Crystal; Space group; Case; Theory; Formation energy [eV per atom]
Cu₂GaAlTe₄ (copper gallium aluminum telluride); I4̄; -; r2SCAN meta-GGA; -0.4
CsBiMgSe₃ (cesium bismuth magnesium selenide); Cmcm; -; r2SCANh; -1.1
Cu₈Ti₁₅GeO₄₀; P1; -; HSE06 hybrid DFT; -2.5
cubic ScB₁₂; -; -; r2SCAN meta-GGA; -0.2
Ba₂CdCl₆ (barium cadmium chloride); P2₁/c; -; r2SCAN+rVV10; -2.5
Sc₅Te₄ (scandium telluride); I4/m; non-spin-polarized; r2SCAN+rVV10; -1.1
Ba₄Sn₁₁RuO₁₆ (barium tin ruthenium oxide); P1; -; HSEsol; -1.6
Ca₁₅CdAl₂₄O₅₂ (calcium cadmium aluminum oxide); R3m; -; r2SCAN meta-GGA; -3.2
K₂NaCl₃ (potassium sodium chloride); P3̄m1; -; r2SCAN meta-GGA; -2.2
Ge₃TeSe₂; P3m1; -; r2SCAN+rVV10; -0.1
Nb₁₅MoB₁₆ (niobium molybdenum boride); Cmm2; -; r2SCAN meta-GGA; -0.8
MgCd₈Zn₂₃Te₃₂ (magnesium cadmium zinc telluride); P4̄2m; -; r2SCAN+rVV10; -0.5
Pb₈Zr₇TiO₂₄ (lead zirconium titanium oxide); Pm3̄m; -; r2SCANh; -2.6
PrLuSe₃ (praseodymium lutetium selenide); Pnma; -; r2SCAN+rVV10; -2.2
Rh-In compound Rh₇In; Fm3̄m; -; r2SCAN meta-GGA; -0.1
Ca₃Co(CN)₃; P6₃/m; -; r2SCAN meta-GGA; -0.7
ZrNiIr; Imma; -; r2SCAN meta-GGA; -0.7
Cd3O2S; Cc; -; HSE06 hybrid DFT; -0.9
Sc-Cu-Ga compound Sc₄CuGa₃; Amm2; -; r2SCAN meta-GGA; -0.6
ScSbS3; Pnma; -; r2SCAN meta-GGA; -1.2
Zr₃₆F (zirconium fluoride); P6̄m2; non-spin-polarized; r2SCAN meta-GGA; -0.1
Bi₂Sn₃Se₆ (bismuth tin selenide); R3̄m; -; r2SCAN meta-GGA; -0.4
Mo-Co compound Mo₂Co; I4/mcm; -; r2SCAN meta-GGA; 0.1
SnICl; Pnma; -; r2SCAN+rVV10; -0.9
BiGaO₄ (bismuth gallium oxide); P2/c; -; r2SCAN meta-GGA; -1.4
HgBiSb; C2/m; -; r2SCAN+rVV10; 0.1
WCoSi (tungsten cobalt silicide); Pnma; -; r2SCAN meta-GGA; -0.3
Sc₃UN₄ (scandium uranium nitride); Cmmm; -; r2SCAN meta-GGA; -2.0
Sr₅Sb₃ (strontium antimonide); P6₃/mcm; -; r2SCAN+rVV10; -1.2
Cu3Au-type HfIr₃; -; -; r2SCAN meta-GGA; -0.8
BeSiAsP; Cc; -; r2SCAN meta-GGA; -0.4
Cs₂SnP₂ (cesium tin phosphide); Ibam; -; r2SCAN meta-GGA; -0.5